Relaxed structures from a DFT study of these cases:
- cleavage on the (01-12) plane of Pd2Al3 (P-3m1); D513 structure
- the (01-12) surface of Pd2Al3 (P-3m1); D513 structure, cut between atomic planes 1.93 Å apart, with Pd and Al outermost on both sides

They can include metastable forms, forms that only their symmetry keeps from distorting, and reference structures, such as a clean host or a free molecule. Many lattices were held, and may come from another functional. Learned potentials proposed many of the starting structures, and made any amorphous part.

A slab (24 Al and 16 Pd atoms), relaxed in r2SCAN with the first 14 atoms held:
40
Lattice="4.2141 0 0 0 8.939 0 0 0 29.5" pbc="T T F"
Al 0 2.916 12.57
Pd 2.107 7.42 12.619
Al 0 0.061 12.747
Pd 2.107 4.496 12.698
Al 0 5.958 12.659
Pd 0 4.439 14.726
Al 2.107 8.875 14.677
Pd 0 1.516 14.805
Al 2.107 2.978 14.765
Al 2.107 6.02 14.854
Pd 2.107 1.459 16.832
Al 0 5.895 16.784
Pd 2.107 7.475 16.912
Al 0 8.937 16.872
Al 2.107 2.781 6.325
Al 2.107 0.121 6.351
Pd 0 7.544 6.383
Al 2.107 6.23 6.593
Pd 2.107 4.434 8.287
Al 0 0.011 8.371
Al 0 5.991 8.454
Pd 2.107 1.543 8.561
Al 0 3.089 8.579
Al 2.107 5.883 10.425
Pd 0 1.463 10.557
Pd 0 7.457 10.563
Al 2.107 8.922 10.555
Al 2.107 3.036 10.667
Al 0 3.037 16.975
Al 2.107 2.912 18.93
Pd 0 7.422 18.882
Pd 0 4.505 19.008
Al 2.107 0.039 19.074
Al 2.107 5.998 19.054
Al 0 0.016 20.955
Pd 2.107 4.437 20.994
Pd 2.107 1.528 21.057
Al 0 2.957 21.126
Al 0 6.044 21.171
Pd 0 7.628 22.88

A slab (24 Al and 16 Pd atoms), relaxed in r2SCAN with the first 13 atoms held:
40
Lattice="4.2141 0 0 0 8.939 0 0 0 29.3" pbc="T T F"
Pd 0 7.476 12.522
Al 2.107 8.938 12.482
Al 2.107 3.041 12.57
Al 0 2.916 14.501
Pd 2.107 7.42 14.549
Pd 2.107 4.496 14.629
Al 0 5.958 14.589
Al 0 0.061 14.677
Al 2.107 8.875 16.608
Pd 0 1.516 16.736
Al 2.107 2.978 16.696
Pd 0 4.439 16.656
Al 2.107 6.02 16.784
Al 0 1.453 7.833
Al 2.107 2.989 8.192
Al 2.107 6.023 8.232
Pd 0 7.514 8.229
Pd 0 4.435 8.313
Al 2.107 8.862 8.374
Al 0 8.876 10.347
Pd 2.107 1.515 10.43
Al 0 3.036 10.434
Pd 2.107 4.469 10.351
Al 0 6.02 10.398
Al 2.107 5.907 12.386
Pd 0 1.467 12.468
Al 0 5.898 18.713
Pd 2.107 1.471 18.758
Pd 2.107 7.463 18.827
Al 0 8.934 18.813
Al 0 3.055 18.908
Al 2.107 2.974 20.794
Al 2.107 0.049 20.947
Pd 0 4.556 20.925
Pd 0 7.467 20.855
Al 2.107 6.011 20.996
Al 0 0.242 22.658
Pd 2.107 4.347 22.858
Pd 2.107 1.548 22.952
Al 0 3.04 23.06

A slab (24 Al and 16 Pd atoms), relaxed in r2SCAN with the first 14 atoms held:
40
Lattice="4.2141 0 0 0 8.939 0 0 0 29.5" pbc="T T F"
Al 0.001 2.916 12.57
Pd 2.108 7.42 12.619
Al 0.001 0.061 12.747
Pd 2.108 4.496 12.698
Al 0.001 5.958 12.659
Pd 0.001 4.439 14.726
Al 2.108 8.875 14.677
Pd 0.001 1.516 14.805
Al 2.108 2.978 14.765
Al 2.108 6.02 14.854
Pd 2.108 1.459 16.832
Al 0.001 5.895 16.784
Pd 2.108 7.475 16.912
Al 0.001 8.937 16.872
Pd 0.001 7.612 6.366
Al 2.108 8.91 6.418
Al 0.001 1.597 6.464
Al 2.108 6.214 6.652
Pd 2.108 1.561 8.372
Pd 2.108 4.52 8.452
Al 0.001 5.981 8.453
Al 0.001 8.8 8.521
Al 0.001 3.193 8.576
Al 2.108 0.045 10.547
Pd 0.001 1.484 10.505
Al 2.108 5.914 10.479
Al 2.108 3.044 10.628
Pd 0.001 7.459 10.61
Al 0.001 3.033 16.947
Al 2.108 2.911 18.936
Al 2.108 5.883 18.924
Pd 0.001 7.412 18.922
Al 2.108 0.1 19.017
Pd 0.001 4.468 18.968
Pd 2.108 4.456 21.01
Pd 2.108 7.415 20.97
Al 0.001 0.003 21.106
Pd 2.108 1.479 21.106
Al 0.001 2.94 21.105
Al 0.001 5.938 21.238

A slab (24 Al and 16 Pd atoms), relaxed in r2SCAN with the first 10 atoms held:
40
Lattice="4.2141 0 0 0 8.939 0 0 0 27.4" pbc="T T F"
Al 0 2.916 12.57
Pd 2.107 7.42 12.619
Al 0 0.061 12.747
Pd 2.107 4.496 12.699
Al 0 5.958 12.659
Pd 0 4.44 14.726
Al 2.107 8.875 14.677
Pd 0 1.516 14.805
Al 2.107 2.978 14.766
Al 2.107 6.02 14.854
Al 2.103 5.903 6.199
Al 2.104 3.009 6.317
Pd 4.21 4.46 6.434
Pd 4.21 7.344 6.4
Al 2.103 8.725 6.592
Al 4.211 2.955 8.394
Al 4.211 8.881 8.371
Pd 2.104 1.495 8.465
Pd 2.104 4.454 8.482
Al 4.211 5.98 8.527
Pd 4.213 1.465 10.506
Al 2.105 5.905 10.484
Al 2.106 0.003 10.557
Al 2.106 3.053 10.632
Pd 4.213 7.477 10.589
Pd 2.108 1.459 16.836
Al 0.001 5.882 16.792
Al 0.001 3.03 16.941
Pd 2.108 7.471 16.918
Al 0.001 8.933 16.868
Al 2.109 2.956 18.898
Pd 0.003 4.482 18.943
Al 2.109 5.981 19.03
Pd 0.002 7.44 18.959
Al 2.109 0.054 19.053
Al 0.003 0.211 20.832
Pd 2.11 1.592 21.024
Pd 2.11 4.475 20.99
Al 0.003 5.927 21.108
Al 0.003 3.033 21.225
